HSE06 hybrid DFT gives a H interstitial in cubic Sc₂O₃ [Ia3̄] (net magnetization 1 μB (q = 0), 0 μB (q = -1)) (remark: one charge is never the lowest (negative U); such barriers missed their lab check, and real ones can be far lower) a classical capture barrier from the configuration-coordinate curves (electron capture at charge 0) of 0.59 eV, a Marcus capture barrier (electron capture at charge 0) of 0.64 eV and a Marcus capture barrier (hole capture at charge -1) of 0.07 eV.

r2SCAN+rVV10//rev-vdW-DF2 predicts that the reaction Cu(CH3)* → Cu* + CH3* on Al/Cu-terminated η2-CuAl(001) (axes b < c < a) (remark: this method puts whole depositions too far uphill) has a reaction energy (each species adsorbed separately) of 0.32 eV.

r2SCAN meta-GGA gives an excess Mo atom in non-crystalline La₂Si₂O₇ (εF = Eg/2, referenced to the VBM) (remark: not checked against measurements; a learned potential made the glass; a higher charge may be more stable) a most stable charge state of 4 e.

HSE06 on r2SCAN geometries gives an O atom (bonded to 2 In and 1 Ga; 2.24 Å from the defect) at an O vacancy (charge +2; the missing O was bonded to 1 In and 2 Ga; nearest metals Ga at 1.9 Å, In at 2.0 Å, Ga at 2.2 Å, In at 2.9 Å and Ga at 3.6 Å) in amorphous In-Ga-Zn oxide (In:Ga:Zn = 2:3:1) (remark: such values missed their lab check; a learned potential made the glass; includes a lasting rearrangement of the glass) a quadrupole coupling C_Q of ¹⁷O of 6.78 MHz.